At the r2SCAN+rVV10 level, the reaction SiPh(OMe)3 → C9H13O3Si* + H* (by C-H scission; SiPh(OMe)3 = trimethoxy(phenyl)silane) on bare (110) face of tungsten (slab cell with a surface area of 1.13 nm²) (remark: crowded by its periodic images) shows a partial charge of the reacting W atom at the transition state from Bader analysis of 0.35 e, a partial charge of the reacting C atom at the transition state from Bader analysis of -0.47 e and a partial charge of the reacting H atom at the transition state from Bader analysis of -0.17 e.

According to r2SCAN+rVV10, the reaction C2H3O2* + H* → AcOH at a full inhibitor layer of acetic acid (bound by AcOH + OH* → C2H3O2* + H2O; 3.4 per nm²) on amorphous WO₃, OH coverage 4.1 nm⁻² (native WOx model) (slab cell with a surface area of 1.46 nm²) (remark: one patch of a glass that a learned potential made) has a partial charge of the reacting W atom at the transition state from Bader analysis of 3.17 e and a partial charge of the reacting H atom at the transition state from Bader analysis of 0.68 e.